Calculated properties

tetragonal PtLaGe (I4$_1$md, #109), (110)-oriented surface, t$_{film}$ = 4.5 Å; r2SCAN+SOC; density of states within about 0.2 eV of the Fermi energy 0.484 states/eV per atom